Simulation summary

formula	system	method	remark	result
α-cristobalite SiO2(101) with 4.9 single silanols per nm²	loss peak (mostly the O-H stretch of weakly hydrogen-bonded OH bonded to Si; the lower in wavenumber of 2 such) in the infrared difference spectrum (after less before, reacting groups only, field normal to the surface, 20 cm-1 line width) of the step O-H* + Hf(MeCp)2Me(OMe) → O-Hf(MeCp)Me(OMe)* + MeCpH, 1.6 nm² cell	r²SCAN+rVV10	such values missed their lab check in r2SCAN+rVV10; the product may have lower forms	harmonic frequency 3697 cm^-1
otherwise H-covered Si(110)	band of the Si-H stretch of SiH bonded to three Si (4 modes per cell) beside the reacting site before the step BCl3(g) → BCl2* + Cl* (at two bonded surface atoms (bare Si and bare Si)), 1.3 nm² cell	rev-vdW-DF2	-	harmonic vibrational frequency (intensity-weighted average) 2069 cm^-1